Formula  Symmetry  System  Functional  Remark  Isotropic hyperfine constant a of yttrium-89 [MHz]  ⁸⁹Y dipolar hyperfine coupling constant T (A∥ = A_iso + 2T) [MHz]
cubic Y2O3  Ia-3  calcium substituting for yttrium neighboring fluorine substituting for oxygen, charge -1, spin 1/2, on the Y site with 6 O at a mean 2.28 Å, about C1 symmetry, nucleus: Y with 5 O at 2.22 to 2.33 Å and 1 F at 2.42 Å, 4.0 Å from the atom with the most spin  PBEsol on HSE06 geometries  hardly checked against measurements for such a metal; the orbital term is left out, and may be large; the isotropic part lacks core polarization  -34.1  -3.02